Simulation summary

compound  space group  theory  result
Sr2Mo3As3  P-6m2  DFT (r2SCAN)  Sr 4d PDOS at EF (states/eV/Sr atom) 0.083; Mo 4d PDOS at EF (states/eV/Mo atom) 0.23; As 4s PDOS at EF (states/eV/As atom) 0.001; As 4p PDOS at EF (states/eV/As atom) 0.031
IrY4Te2Se  P2/m, no. 10  r2SCAN+rVV10  Y 4d PDOS at EF (states/eV/Y atom) 0.77; Ir 5d PDOS at EF (states/eV/Ir atom) 0.15; Te 5s PDOS at EF (states/eV/Te atom) 0.010; Te 5p PDOS at EF (states/eV/Te atom) 0.091; Se 4p PDOS at EF (states/eV/Se atom) 0.067
Zn11InGa  C2/m  DFT (r2SCAN)  Zn 3d PDOS at EF (states/eV/Zn atom) 0.007; In 5s PDOS at EF (states/eV/In atom) 0.14; In 5p PDOS at EF (states/eV/In atom) 0.26; Ga 4s PDOS at EF (states/eV/Ga atom) 0.080; Ga 4p PDOS at EF (states/eV/Ga atom) 0.39
Ta2P3Se8  Pbam, no. 55  r2SCAN+rVV10  Ta 5d PDOS at EF (states/eV/Ta atom) 0.13; P 3p PDOS at EF (states/eV/P atom) 0.17; Se 4p PDOS at EF (states/eV/Se atom) 0.28